Calculated properties

We ran r²SCANh on Li₂GeP₂ in I4̄2d and found that its theoretical least direct gap is 2.28 eV, its density is 2.64 g/cm³ and its energy above competing phases is 60 meV/atom. When Cu₃AgNa₂O₆ in C2/m is calculated with r²SCAN+U, the bulk modulus is 89 GPa. When RuP₄ (112) in C2/c is calculated with r²SCAN (remark: may be polar), the surface energy is 1.34 J/m2. When CuNi₄Co₃Si₁₆ (202̄5) in R3̄m (non-spin-polarized) is calculated with r²SCAN, the surface energy is 1.49 J/m2. We ran r²SCAN on K₂GeH₂ in P1̄ and found that its energy of formation is -0.13 eV/atom. We ran r²SCAN on PtW in Pmma and found that its bulk modulus is 322 GPa. When Ti₉Sc₃MgN₁₄ in R3 is calculated with r²SCAN, the width of the clear window above the lowest plasmon is 0.00 eV, the width of the hyperbolic range of photon energy is 0.00 eV, the chroma C* is 7, the lightness L* is 58, the redness a* is -6 and the yellowness b* is -2. When Ga₂₇Cs₈Sb₁₉ (213̄1) in R3 is calculated with r²SCAN+rVV10 (remark: may be polar), the surface energy is 0.64 J/m2. We ran GGA-PBEsol on Co₂LuSi₂ in I4/mmm and found that its phonon-limited resistivity at 300 K along the best direction, with spin-orbit coupling is 9.69 μΩ cm, its ratio of the highest to the lowest resistivity by direction, with spin-orbit coupling is 1.81, its phonon-limited resistivity at 77 K by Ziman's formula, with spin-orbit coupling is 1.70 μΩ cm, its rise of the phonon-limited resistivity with temperature at 300 K, with spin-orbit coupling is 0.394 % per K, its Drude lifetime of the electrons at 300 K, with spin-orbit coupling is 21.9 fs and its plasma energy in PBEsol, with spin-orbit coupling is 4.03 eV. We ran r²SCAN on AuCs₂PO₄ in C2/m and found that its theoretical least direct gap is 2.20 eV. When Bi₂Ge₄Se₇ in Cm is calculated with r²SCAN+D4, the density is 6.33 g/cm³ and the energy above competing phases is 38 meV/atom. When CrScMgS₄ in Imma is calculated with r²SCAN, the energy of formation is -1.63 eV/atom. We ran r²SCAN on IrZrMg₂ in Fm3̄m and found that its theoretical band gap is 0.00 eV. We ran r²SCAN+rVV10 on SnCrTlS₄ in Pm and found that its net moment is 0.00 μB/atom. When PrBr₂ (001) in I4/mmm is calculated with r²SCAN+rVV10, the work function is 3.98 eV. We ran r²SCAN on TiAgBaSbO₆ in F4̄3m and found that its density is 6.80 g/cm³, its energy above competing phases is 89 meV/atom and its cohesive energy is 5.14 eV/atom. When CF₄ (310) in I4̄3m is calculated with r²SCAN+rVV10, the surface energy is 0.05 J/m2. When AlGeO₃ in P6₃/mcm is calculated with HSE06, the energy of formation is -2.35 eV/atom. When antifluorite K₂O is calculated with r²SCAN, the lattice thermal conductivity along a at 300 K by the Boltzmann equation in r2SCAN is 3.89 W/(m K), the lattice thermal conductivity along b at 300 K by the Boltzmann equation in r2SCAN is 3.89 W/(m K), the lattice thermal conductivity along c at 300 K by the Boltzmann equation in r2SCAN is 3.89 W/(m K), the free path beyond which half of the heat is carried at 300 K by the Boltzmann equation in r2SCAN is 10.2 nm, the mean lattice thermal conductivity with one isotope of each element at 300 K by the Boltzmann equation in r2SCAN is 3.91 W/(m K) and the share of the heat-carrying phonons' scattering that is by four-phonon collisions at 300 K by the Boltzmann equation in r2SCAN is 16.0 %. We ran HSE06 on BeP₂N₄ in I4̄2d (temperature: 300) and found that its lattice thermal conductivity in its best direction at 300 K by the Boltzmann equation in HSE06 is 162.91 W/(m K), its mean lattice thermal conductivity with one isotope of each element at 300 K by the Boltzmann equation in HSE06 is 160.61 W/(m K), its share of the heat-carrying phonons' scattering that is by four-phonon collisions at 300 K by the Boltzmann equation in HSE06 is 1.0 %, its free path beyond which half of the heat is carried at 300 K by the Boltzmann equation in HSE06 is 236.2 nm, its lattice thermal conductivity along a at 300 K by the Boltzmann equation in HSE06 is 158.92 W/(m K) and its lattice thermal conductivity along b at 300 K by the Boltzmann equation in HSE06 is 158.92 W/(m K). We ran Meep, on r²SCAN with the gap of HSE06 on ZnCd₂Mg₄Li₁₄Si₇Te₂₈ in Cm and found that its wire-grid extinction ratio at 248 nm is 46.8 dB and its wire-grid transmittance at 248 nm is 42 %. We ran r²SCAN+rVV10 on SnPtS₄ in P2/m and found that its energy of formation is -0.50 eV/atom. We ran G0W0 with spin-orbit coupling on Ca₂GeTeO₇ in Imma and found that its theoretical band gap is 4.57 eV. We ran r²SCAN+U on Nb₇Ti₂O₉ in P4/mmm and found that its bulk modulus is 246 GPa. We ran r²SCAN on HfGeAs in P4/nmm and found that its resistivity at 300 K of a square wire 8 nm wide in r2SCAN is 31.8 μΩ cm. We ran r²SCAN on HgGeF₆ in P4₂/m and found that its volume is 12.1 Å³/atom. We ran HSE06 on TiP₂Se₆ in R3 and found that its theoretical band gap is 1.94 eV. When Cu₆La₁₂O₂₅ in C2 is calculated with r²SCAN+U, the volume is 13.4 Å³/atom. When Hg₂Mg₄Si in P4/mmm is calculated with r²SCAN, the density is 5.98 g/cm³, the energy above competing phases is 63 meV/atom, the cohesive energy is 1.93 eV/atom and the states at Fermi level is 0.17 per eV per atom. We ran HSEsol, of the electrons alone, at long wavelengths on HfBaP₂ in I4̄2d and found that its birefringence is 0.355 and its refractive index is 2.915. When Hg₃S₂O₇ in C2 is calculated with r²SCAN+D4, the volume is 18.0 Å³/atom. We ran r²SCAN+rVV10 on ZrPt₂Se₄ in I4₁/a and found that its density is 9.17 g/cm³ and its cohesive energy is 4.96 eV/atom.